Calculated properties

## amorphous indium zinc oxide with an atomic In:Zn ratio of 1:3, O atom (neighbours Zn at 1.89 Å (which has 4 O), In at 2.06 Å (4 O), In at 2.30 Å (6 O), Zn at 2.43 Å (5 O)), defect-free, quenched sample 7, 1 eV broadening, energy scale calibrated to ZnO's measured peak
LAK with a full core hole on r²SCAN geometries results
remark: such values missed their lab check; a learned potential made the glass
onset of the O K-edge absorption (where the cross-section reaches 0.25 Mb): 530.79 eV
centroid of the O K-edge absorption (over 528 to 548 eV): 538.17 eV
peak energy of the O K-edge absorption (1st of 4 peaks): 533.3 eV
peak energy of the O K-edge absorption (2nd of 4 peaks): 536.6 eV
peak energy of the O K-edge absorption (3rd of 4 peaks): 540.9 eV
peak energy of the O K-edge absorption (4th of 4 peaks): 543.3 eV

## amorphous 2:1:3 indium-gallium-zinc oxide, O atom (neighbours Ga at 1.91 Å (which has 4 O), Zn at 2.02 Å (4 O), Zn at 2.07 Å (4 O), In at 2.21 Å (6 O)), defect-free, quenched sample 3, 1 eV broadening, energy scale calibrated to ZnO's measured peak
LAK with a full core hole on r²SCAN geometries results
remark: such values missed their lab check; a learned potential made the glass
onset of the O K-edge absorption (where the cross-section reaches 0.25 Mb): 532.29 eV
centroid of the O K-edge absorption (over 528 to 548 eV): 538.29 eV
peak energy of the O K-edge absorption (1st of 2 peaks): 534.3 eV
peak energy of the O K-edge absorption (2nd of 2 peaks): 536.9 eV

## low-density amorphous InGaZnO4 (5.53 g/cm³), O atom (neighbours Ga at 1.82 Å (which has 4 O), Ga at 1.89 Å (4 O), Zn at 1.97 Å (4 O)), defect-free, quenched sample 7, 1 eV broadening, energy scale calibrated to ZnO's measured peak
r²SCAN with a full core hole results
remark: such values missed their lab check; a learned potential made the glass
onset of the O K-edge absorption (where the cross-section reaches 0.25 Mb): 532.74 eV
centroid of the O K-edge absorption (over 528 to 548 eV): 538.57 eV
peak energy of the O K-edge absorption (the only peak): 535.1 eV

## amorphous gallium zinc oxide with an atomic Ga:Zn ratio of 5:1, O atom (neighbours Ga at 1.80 Å (which has 4 O), Ga at 1.84 Å (3 O); 2.34 Å from the defect) at an O vacancy (charge 0; the missing O was bonded to 3 Ga; nearest metals Ga at 1.2 Å, Ga at 1.7 Å, Ga at 2.6 Å, Ga at 3.1 Å and Ga at 3.1 Å), 1 eV broadening, energy scale calibrated to ZnO's measured peak
LAK with a full core hole on r²SCAN geometries results
remark: such values missed their lab check; a learned potential made the glass; includes a lasting rearrangement of the glass
onset of the O K-edge absorption (where the cross-section reaches 0.25 Mb): 531.44 eV
centroid of the O K-edge absorption (over 528 to 548 eV): 538.40 eV
peak energy of the O K-edge absorption (1st of 4 peaks): 532.7 eV
peak energy of the O K-edge absorption (2nd of 4 peaks): 537.0 eV
peak energy of the O K-edge absorption (3rd of 4 peaks): 542.6 eV
peak energy of the O K-edge absorption (4th of 4 peaks): 547.2 eV

## amorphous gallium zinc oxide with an atomic Ga:Zn ratio of 2:1, O atom (neighbours Ga at 1.80 Å (which has 4 O), Ga at 1.85 Å (4 O), Zn at 2.00 Å (4 O); 3.36 Å from the defect) at an O vacancy (charge +2; the missing O was bonded to 2 Ga and 1 Zn; nearest metals Zn at 2.6 Å, Ga at 2.9 Å, Ga at 3.0 Å, Ga at 3.1 Å and Ga at 3.2 Å), 1 eV broadening, energy scale calibrated to ZnO's measured peak
r²SCAN with a full core hole results
remark: such values missed their lab check; a learned potential made the glass
onset of the O K-edge absorption (where the cross-section reaches 0.25 Mb): 532.62 eV
centroid of the O K-edge absorption (over 528 to 548 eV): 538.91 eV
peak energy of the O K-edge absorption (1st of 2 peaks): 535.6 eV
peak energy of the O K-edge absorption (2nd of 2 peaks): 539.3 eV

## amorphous In-Ga-Zn oxide (In:Ga:Zn = 2:3:1), O atom (neighbours Ga at 1.82 Å (which has 4 O), Ga at 1.93 Å (5 O), In at 2.19 Å (5 O), Zn at 2.31 Å (5 O); 2.58 Å from the defect) at an O vacancy (charge +2; the missing O was bonded to 2 In, 1 Ga and 1 Zn; nearest metals In at 2.3 Å, Zn at 2.3 Å, In at 2.9 Å, Ga at 2.9 Å and Ga at 3.4 Å), 1 eV broadening, energy scale calibrated to ZnO's measured peak
LAK with a full core hole on r²SCAN geometries results
remark: such values missed their lab check; a learned potential made the glass
onset of the O K-edge absorption (where the cross-section reaches 0.25 Mb): 532.24 eV
centroid of the O K-edge absorption (over 528 to 548 eV): 538.98 eV
peak energy of the O K-edge absorption (1st of 2 peaks): 534.9 eV
peak energy of the O K-edge absorption (2nd of 2 peaks): 538.5 eV

## amorphous 3:1:1 indium-gallium-zinc oxide, O atom (of a hydroxyl; neighbours Zn at 1.94 Å (which has 4 O), In at 2.29 Å (5 O), In at 2.33 Å (6 O); H at 0.969 Å; 0.97 Å from the defect) at interstitial H (charge +1; as a hydroxyl; nearest metals Zn at 2.3 Å, Zn at 2.5 Å, In at 2.6 Å, In at 2.8 Å and In at 2.8 Å), 1 eV broadening, energy scale calibrated to ZnO's measured peak
r²SCAN with half a core hole results
remark: such values missed their lab check; a learned potential made the glass; includes a lasting rearrangement of the glass
onset of the O K-edge absorption (where the cross-section reaches 0.25 Mb): 533.43 eV
centroid of the O K-edge absorption (over 528 to 548 eV): 540.14 eV
peak energy of the O K-edge absorption (1st of 3 peaks): 535.8 eV
peak energy of the O K-edge absorption (2nd of 3 peaks): 538.1 eV
peak energy of the O K-edge absorption (3rd of 3 peaks): 545.6 eV

## amorphous indium zinc oxide with an atomic In:Zn ratio of 1:2, O atom (neighbours Zn at 1.83 Å (which has 4 O), Zn at 1.89 Å (4 O), Zn at 1.95 Å (4 O), Zn at 2.13 Å (5 O)), defect-free, quenched sample 6, 1 eV broadening, energy scale calibrated to ZnO's measured peak
LAK with a full core hole on r²SCAN geometries results
remark: such values missed their lab check; a learned potential made the glass
onset of the O K-edge absorption (where the cross-section reaches 0.25 Mb): 532.02 eV
centroid of the O K-edge absorption (over 528 to 548 eV): 538.75 eV
peak energy of the O K-edge absorption (1st of 4 peaks): 534.8 eV
peak energy of the O K-edge absorption (2nd of 4 peaks): 536.9 eV
peak energy of the O K-edge absorption (3rd of 4 peaks): 542.8 eV
peak energy of the O K-edge absorption (4th of 4 peaks): 545.5 eV

## amorphous indium gallium oxide with an atomic In:Ga ratio of 3:1, O atom (neighbours Ga at 1.93 Å (which has 6 O), Ga at 1.98 Å (5 O), In at 2.24 Å (6 O), In at 2.27 Å (6 O)), defect-free, quenched sample 8, 1 eV broadening, energy scale calibrated to ZnO's measured peak
r²SCAN with a full core hole results
remark: such values missed their lab check; a learned potential made the glass
onset of the O K-edge absorption (where the cross-section reaches 0.25 Mb): 532.46 eV
centroid of the O K-edge absorption (over 528 to 548 eV): 538.88 eV
peak energy of the O K-edge absorption (1st of 3 peaks): 534.4 eV
peak energy of the O K-edge absorption (2nd of 3 peaks): 539.3 eV
peak energy of the O K-edge absorption (3rd of 3 peaks): 541.0 eV

## amorphous 3:2:1 indium-gallium-zinc oxide, O atom (of a hydroxyl; neighbours Ga at 1.86 Å (which has 4 O), In at 2.19 Å (6 O); H at 0.995 Å; 1.0 Å from the defect) at interstitial H (charge +1; as a hydroxyl; nearest metals Ga at 2.5 Å, In at 2.7 Å, Zn at 2.8 Å, Ga at 3.1 Å and In at 3.1 Å), 1 eV broadening, energy scale calibrated to ZnO's measured peak
r²SCAN with half a core hole results
remark: such values missed their lab check; a learned potential made the glass; includes a lasting rearrangement of the glass
onset of the O K-edge absorption (where the cross-section reaches 0.25 Mb): 533.85 eV
centroid of the O K-edge absorption (over 528 to 548 eV): 540.10 eV
peak energy of the O K-edge absorption (1st of 3 peaks): 535.9 eV
peak energy of the O K-edge absorption (2nd of 3 peaks): 538.9 eV
peak energy of the O K-edge absorption (3rd of 3 peaks): 541.2 eV

## amorphous gallium zinc oxide with an atomic Ga:Zn ratio of 1:2, O atom (neighbours Ga at 1.87 Å (which has 4 O), Zn at 1.97 Å (4 O), Zn at 2.03 Å (4 O), Zn at 2.43 Å (5 O); 2.29 Å from the defect) at an O vacancy (charge +2; the missing O was bonded to 1 Ga and 2 Zn; nearest metals Zn at 2.0 Å, Ga at 2.0 Å, Zn at 2.2 Å, Ga at 3.2 Å and Zn at 3.2 Å), 1 eV broadening, energy scale calibrated to ZnO's measured peak
r²SCAN with half a core hole results
remark: such values missed their lab check; a learned potential made the glass; includes a lasting rearrangement of the glass
onset of the O K-edge absorption (where the cross-section reaches 0.25 Mb): 532.01 eV
centroid of the O K-edge absorption (over 528 to 548 eV): 538.47 eV
peak energy of the O K-edge absorption (1st of 2 peaks): 535.5 eV
peak energy of the O K-edge absorption (2nd of 2 peaks): 539.2 eV

## amorphous 1:1:2 indium-gallium-zinc oxide, O atom (neighbours Ga at 1.86 Å (which has 4 O), Zn at 1.97 Å (4 O), In at 2.15 Å (5 O), Zn at 2.31 Å (5 O)), defect-free, quenched sample 5, 1 eV broadening, energy scale calibrated to ZnO's measured peak
r²SCAN with a full core hole results
remark: such values missed their lab check; a learned potential made the glass
onset of the O K-edge absorption (where the cross-section reaches 0.25 Mb): 532.23 eV
centroid of the O K-edge absorption (over 528 to 548 eV): 538.57 eV
peak energy of the O K-edge absorption (1st of 2 peaks): 534.3 eV
peak energy of the O K-edge absorption (2nd of 2 peaks): 537.2 eV

## amorphous 10:1:1 indium-gallium-zinc oxide, O atom (neighbours Ga at 1.84 Å (which has 4 O), Zn at 2.07 Å (5 O), In at 2.14 Å (5 O)), defect-free, quenched sample 5, 1 eV broadening, energy scale calibrated to ZnO's measured peak
r²SCAN with a full core hole results
remark: such values missed their lab check; a learned potential made the glass
onset of the O K-edge absorption (where the cross-section reaches 0.25 Mb): 531.81 eV
centroid of the O K-edge absorption (over 528 to 548 eV): 538.42 eV
peak energy of the O K-edge absorption (1st of 3 peaks): 534.6 eV
peak energy of the O K-edge absorption (2nd of 3 peaks): 537.1 eV
peak energy of the O K-edge absorption (3rd of 3 peaks): 544.6 eV

## amorphous In-Zn oxide (In:Zn = 2:1), O atom (neighbours Zn at 1.96 Å (which has 4 O), In at 2.18 Å (5 O), In at 2.19 Å (6 O), In at 2.20 Å (5 O); 2.42 Å from the defect) at an O vacancy (charge +2; the missing O was bonded to 2 In and 2 Zn; nearest metals Zn at 2.1 Å, In at 2.4 Å, Zn at 2.5 Å, In at 2.7 Å and In at 3.2 Å), 1 eV broadening, energy scale calibrated to ZnO's measured peak
r²SCAN with half a core hole results
remark: such values missed their lab check; a learned potential made the glass
onset of the O K-edge absorption (where the cross-section reaches 0.25 Mb): 531.23 eV
centroid of the O K-edge absorption (over 528 to 548 eV): 538.68 eV
peak energy of the O K-edge absorption (1st of 4 peaks): 534.2 eV
peak energy of the O K-edge absorption (2nd of 4 peaks): 535.9 eV
peak energy of the O K-edge absorption (3rd of 4 peaks): 538.4 eV
peak energy of the O K-edge absorption (4th of 4 peaks): 543.2 eV

## amorphous Ga-Zn oxide (Ga:Zn = 1:1), O atom (neighbours Ga at 1.89 Å (which has 4 O), Ga at 1.90 Å (4 O), Zn at 2.14 Å (4 O), Zn at 2.28 Å (5 O)), defect-free, quenched sample 4, 1 eV broadening, energy scale calibrated to ZnO's measured peak
r²SCAN with half a core hole results
remark: such values missed their lab check; a learned potential made the glass
onset of the O K-edge absorption (where the cross-section reaches 0.25 Mb): 532.82 eV
centroid of the O K-edge absorption (over 528 to 548 eV): 538.74 eV
peak energy of the O K-edge absorption (1st of 2 peaks): 535.5 eV
peak energy of the O K-edge absorption (2nd of 2 peaks): 537.4 eV

## amorphous 3:1:2 indium-gallium-zinc oxide, O atom (neighbours Zn at 1.94 Å (which has 4 O), In at 2.16 Å (6 O), In at 2.33 Å (6 O), In at 2.34 Å (5 O)), defect-free, quenched sample 7, 1 eV broadening, energy scale calibrated to ZnO's measured peak
r²SCAN with half a core hole results
remark: such values missed their lab check; a learned potential made the glass
onset of the O K-edge absorption (where the cross-section reaches 0.25 Mb): 531.51 eV
centroid of the O K-edge absorption (over 528 to 548 eV): 538.18 eV
peak energy of the O K-edge absorption (1st of 2 peaks): 533.4 eV
peak energy of the O K-edge absorption (2nd of 2 peaks): 537.2 eV